Computed values

When P substituting for N (PN) in La4NS3Cl3 (P63mc, #186) (1 out of 4) is calculated with PET-OMat-S (machine-learned potential), the ΔE_sub is 2.8 eV. When Na substituting for Ni (NaNi) in CuAu-type NiPt (1 out of 16) is calculated with DFT (PBEsol), the ΔE_sub is 1.1 eV. When Li substituting for S (LiS) (site 1 of 3) in zirconium trisulfide (P21/m, #11) (1 out of 24) is calculated with r2SCAN+D3(BJ), the ΔE_sub is -0.6 eV. When N substituting for O (NO) in cadmium oxide (I4/mcm, #140) (1 out of 16) is calculated with hybrid DFT (HSE06) (remark: doubtful: it includes the strain energy of another functional's geometry), the ΔE_sub is 5.3 eV.